r²SCAN gives a titanium dopant on an iridium site (Ti(Ir)) in IrAl (Pm-3m, cubic) a relaxation volume in a 216-site supercell of 3.6 Å3, a nearest defect atom–Al distance of 2.62 angstrom, a Bader charge of the Ti defect atom of 0.79 e and a Ti defect site moment along the supercell's total magnetic moment of 1.54 μB.
transition-state theory on rev-vdW-DF2//r2SCAN+rVV10 gives the reaction O-[C3H9Si]* + AlMe2(OiPr) → O-AlMe(OiPr)* + [C3H9Si]Me (AlMe2(OiPr) = isopropoxodimethylaluminium) at a full inhibitor layer of (dimethylamino)trimethylsilane (bound by SiMe3(NMe2) + H* → SiC3H9* + C2H7N; 2.8 per nm²), less one molecule per cell, on amorphous SiO2 film surface with an areal OH density of 4.1/nm² (cell footprint 1.45 nm², gas pressure set to 10 Pa) (remark: not checked against measurements; one patch of a glass that a learned potential made; the slab has a lower form; with estimated vibrations) a log10 of the site-normalized net reaction rate in s⁻¹ at 150 °C, with competing channels neglected of -12.7, a log10 of the site-normalized net reaction rate in s⁻¹ at 250 °C, with competing channels neglected of -10.8 and a log10 of the site-normalized net reaction rate in s⁻¹ at 350 °C, with competing channels neglected of -9.5.
harmonic transition-state theory on RPBE//rev-vdW-DF2 predicts that the reaction CH3C(C)C(CH3)O* → CH3C(C)C(CH2)O* + H* on Ru(0001) has a log10 of the forward rate constant in s⁻¹ at 200 °C of 4.3, a log10 of the forward rate constant in s⁻¹ at 300 °C of 5.7, a log10 of the forward rate constant in s⁻¹ at 400 °C of 6.7 and a common logarithm of the rate constant of the back reaction in s⁻¹ per site, at 300 °C and unit coverages of 6.7.
ωB97X-D3(BJ) predicts that gaseous SiF3(NH2)⁻ (doublet, anion of: aminotrifluorosilane) (remark: the ion is at best metastable) has a length of the shortest bond between central Si and ligand F of 1.649 angstrom, a max. central atom-ligand distance d(Si-F) of 1.707 angstrom, a R_Si–N of 1.755 angstrom, a smallest ∠(F–Si–F) of 94 °, a maximum bond angle θ(F-Si-F) of 168 ° and a smallest F–Si–N valence angle of 93 °.
ωB97X-D3(BJ) gives the encounter complex for gas-phase conversion of IrF6 and Al(CH3)2Cl into IrClF5 and Al(CH3)2F by ligand exchange (quartet state) a ΔS(298 K, 1 bar) relative to separated reactants of -128.0 J/(mol K), an overall charge on the first reactant's atoms by Hirshfeld (stockholder) partitioning of -0.40 e and a total spin population on the atoms of the first reactant of 2.01.
PBEsol at r2SCAN's lattice gives C on Si's site in beta-Si3N4 (P63/m) (charge +1, Cs symmetry, local vibrational mode: the 2nd highest of 2) a harmonic vibrational wavenumber of 1205 cm-1.
LAK on r2SCAN geometries gives an O atom (bonded to 1 In and 3 Ga at 1.89 to 2.36 Å) in amorphous InGaZnO4 (defect-free, quenched sample 6) (remark: such values missed their lab check; a learned potential made the glass) a ¹⁷O quadrupole coupling C_Q (eQV_zz/h) of -3.18 MHz.
PBEsol predicts that the band of the antisymmetric Si-C stretch of CH3 bonded to Si (mixed with the rock of CH3 bonded to Si; one mode per cell) at the reacting site after the step SiMe3(NMe2) → SiMe3* + NMe2* on clean p(2×2)-reconstructed Si(100) surface with asymmetric dimers (in-plane cell area of 1.2 nm²) (remark: not checked against measurements; the product may have lower forms) has an IR intensity per cell with the field normal to the surface of 0.0 km/mol.